Computed values

HSE06 predicts that NbFe2Co8 in C2/m has a magnetization M of 1.80 Bohr magnetons per atom.